First-principles data

β-PtTi
functional: DFT-PBE
remark: doubtful
mean Fermi velocity: 3.825 10⁵ m/s

InGaNSb in R3m, +1.6% biaxial strain in the (0001) plane
functional: DFT-PBE
remark: doubtful
mean Fermi velocity: 4.073 10⁵ m/s